Calculated properties

## zinc-blende gallium monoarsenide (F-43m), temperature: 900
Boltzmann equation in r²SCAN results
average κL at 900 K (BTE, r2SCAN): 11.80 W/m-K
minimum over directions of the lattice thermal conductivity κl at 900 K from r2SCAN Boltzmann transport: 11.80 W/m-K
ratio of κL in the most conductive direction to that in the least conductive at 900 K (Boltzmann transport, r²SCAN): 1.00
average relative linewidth ⟨Γ/ω⟩ at 900 K from the r2SCAN phonon Boltzmann equation: 2.00 %
coherence fraction κC/(κP + κC) at 900 K from r2SCAN BTE calculations: 0.93 %